First-principles data

SmNi2As2 (I4/mmm) by phonons alone in PBEsol, at 300 K => electron MFP at 300 K 6.2 nm
Tb3As2S (#71) by r2SCAN+rVV10, with independent particles => film extinction coefficient at 193 nm 1.96, film n at 193 nm 2.12
copper tantalum telluride (#215) by r2SCAN+rVV10, harmonic => lowest r2SCAN phonon frequency at zone-boundary points q = G/2 (negative if imaginary) 37 cm-1, max. phonon frequency at q = 0 (r2SCAN, without NAC) 226 cm-1, lowest zone-center optical phonon frequency from r2SCAN (imaginary modes shown as negative) 64 cm-1, average phonon frequency (r2SCAN) 132 cm-1, E_ZPE (r2SCAN) 24.5 meV per atom, r2SCAN first phonon gap ω_top/ω_bottom (no gap = 1) 1.04
Ti3N2 (#167) by GGA-PBEsol => calculated density 5.23 g/cm³, E_hull (compound itself excluded from the hull) 44 meV per atom, D(EF) 0.39 per eV per atom